Calculated properties

compound; symmetry; case; functional; remark; result
monoclinic Ti5MnRh6; P2/m; neutral Ti vacancy (next to 8 Rh and 4 Ti), 24 atoms per supercell; DFT (r2SCAN); -; "density of states within about 0.4 eV of the Fermi energy 0.685 states/eV per atom; spin polarization near EF -3.96 %; net spin magnetisation per cell 9.037 μ_B; maximum local spin moment 4.101 μ_B"
orthorhombic Sn3Ge5; Fmm2; Si substitutional on Ge (site 2 of 3), substitution level 1/20; hybrid DFT (HSE06); -; density of states within about 0.4 eV of the Fermi energy 0.037 states/eV per atom
(100)-oriented monoclinic Ag2CuIn4 surface; C2/m; 11.9 Å thin film; hybrid DFT (HSE06); -; theoretical bandgap 0.0 eV
Pd4Ag3; -; (101) surface slab, film thickness ~8 Å, {771}-oriented with respect to the parent cubic axes, Zn in place of the outermost Ag; DFT (PBEsol); -; workfunction 4.6 eV
Ti4Nb4Mo7Pb; Imma; far pair; r2SCAN+SOC; doubtful: it includes the strain energy of another functional's geometry; pair binding energy (negative = bound) 0.500 eV
(100)-oriented triclinic Ag8Cu surface; P-1; 9.4 Å thin film; SevenNet-0 (machine-learned potential); -; surface energy γ 0.9 J/m2
(111)-oriented cubic molybdenum(IV) oxide surface; Fm-3m; 8.5 Å thin film; HISS; -; conduction band minimum below the vacuum level 3.5 eV
tetragonal NbV4Fe5; P4/mmm; -; DFT (r2SCAN); doubtful; compression modulus 122 GPa